Simulation summary

## SnBiSbTe4 (R3m), sheet, 1 layer
rVV10 results
remark: doubtful
electron affinity: 4.5 eV

## Zr2InC MAX phase (P63/mmc), Zn substituting for In, 12.5% Zn
DFT (PBEsol) results
density of states within about 0.4 eV of the Fermi level: 0.403 states/eV per atom

## Rh<sub>2</sub>Cu<sub>3</sub>Al<sub>5</sub> (010) (Cm), 6.1 Å thin film
DFT (PBE) results
density of states within about 0.2 eV of the Fermi level: 0.464 states/eV per atom

## AuCu3Sn4 (C2), neutral Sn-on-Au antisite, 32-atom cell, from the pure elements
DFT (r2SCAN) results
remark: doubtful: it includes the strain energy of another functional's geometry
formation energy: 1.8 eV

## monoclinic As<sub>2</sub>Te<sub>3</sub> (100), 13.9 Å thin film
BLYP results
calculated smallest direct gap: 0.731 eV
experiment: bulk As2Te3 (C2/m): band gap 1.0 eV (298 K)

## AuBe5-type ZrNi5 (F-43m), Pd substituting for Ni (6-fold site), 20% Pd
DFT (PBE) results
remark: doubtful
density of states within about 0.4 eV of the Fermi level: 1.113 states/eV per atom
spin polarisation near the Fermi level: -22.41 %

## PdPtAsI (R3m)
optB88-vdW results
calculated band gap: 0.0 eV

## In<sub>3</sub>Al<sub>3</sub>PAs<sub>5</sub> (Pmm2), point defect As<sub>In</sub> (q = 0) (site 2 of 3), 24-atom supercell, elemental reference states
PBE+D3 results
remark: doubtful: it includes the strain energy of another functional's geometry
formation energy: 1.6 eV

## ferroelectric LiNbO<sub>3</sub> (11-20), 5.2 Å thin film
SevenNet-l3i5 (machine-learned potential) results
surface energy: 0.7 J/m²

## TiPtSe<sub>2</sub>Te<sub>2</sub> (P-3m1), point defect Br<sub>Te</sub>, 12.5% Br doping
rev-vdW-DF2 results
lattice constant a: 3.804 Å
lattice constant c: 11.46 Å
mean distance from the doped site to its 3 nearest neighbours: 2.710 Å
change in volume per atom: -0.246 %

## Pb<sub>4</sub>S<sub>2</sub>SeTe (100) (C2/m), 14.1 Å thin film
DFT (PBEsol) results
calculated smallest direct gap: 1.111 eV

## Cs<sub>2</sub>BrCl (11-20) (R-3m), 7.5 Å thin film
DFT (PBEsol) results
mean distance to the nearest neighbour: 3.430 Å
distance between the film's outermost nuclei: 5.065 Å
shortest distance between two atoms: 3.386 Å

## B2 RuAl (Pm-3m), Ag substituting for Ru, 1 in 16
DFT (r2SCAN) results
remark: doubtful
density of states within about 0.4 eV of the Fermi level: 0.608 states/eV per atom

## Ca2Y2CAs2 (P-6m2)
DFT (PBE) results
remark: doubtful: it includes the strain energy of another functional's geometry
formation energy: -0.7 eV per atom

## BiSbTe<sub>3</sub> (Immm), point defect As<sub>Te</sub> (next to 4 Bi and 2 Sb), 16.7% As doping
PBEsol+D3(BJ) results
density of states within about 0.4 eV of the Fermi level: 0.555 states/eV per atom

## Hf<sub>2</sub>Se<sub>3</sub>Te (P3m1), point defect H<sub>i</sub> (q = 0), calculated in a cell of 24 atoms
PBE+D3(BJ) results
remark: doubtful
density of states within about 0.4 eV of the Fermi level: 0.187 states/eV per atom

## TaGa<sub>3</sub> (100) (I4/mmm), 5.7 Å thin film
DFT (PBEsol) results
mean distance to the nearest neighbour: 2.692 Å
distance between the film's outermost nuclei: 3.920 Å
shortest distance between two atoms: 2.585 Å

## InTaS<sub>2</sub>Se<sub>2</sub> (001) (P2<sub>1</sub>/c), 9.5 Å thin film
DFT (PBEsol) results
surface energy: 0.1 J/m²

## Sb<sub>4</sub>Te<sub>5</sub>Se (P1), point defect V<sub>Sb</sub> (q = 0) (site 3 of 4), calculated in a cell of 30 atoms
PBE+D3(BJ) results
mean outward shift of the defect site's first shell of neighbours: -0.035 Å
largest shift of a host atom: 0.187 Å

## GaBAsSb (11-20) (R3m), 3.8 Å thin film
DFT (PBEsol) results
mean distance to the nearest neighbour: 2.156 Å
distance between the film's outermost nuclei: 2.581 Å
shortest distance between two atoms: 2.011 Å

## wurtzite SiGe (P63mc)
DFT (PBE) results
remark: doubtful: it includes the strain energy of another functional's geometry
formation energy: 0.1 eV per atom

## VNi2, (010) film, about 7 Å thick
DFT (PBE) results
density of states within about 0.2 eV of the Fermi level: 1.341 states/eV per atom

## LaMn<sub>2</sub>Si<sub>2</sub> (101) (I4/mmm), 3.7 Å thin film
DFT (r2SCAN) results
magnetic moment: 1.5 μB per atom

## Re<sub>3</sub>As<sub>2</sub>S<sub>3</sub> (P-62m), point defect V<sub>Re</sub> (q = 0), 24-atom supercell, elemental reference states
PET-OMAD-S (machine-learned potential) results
formation energy: -0.7 eV